Ag₂ScMg (space group No. 225) / r²SCAN / electron-phonon resistivity at 300 K 13.7 μΩ-cm
CuIr₂W (space group No. 139) / r²SCAN / electron-phonon resistivity at 300 K 9.6 μΩ-cm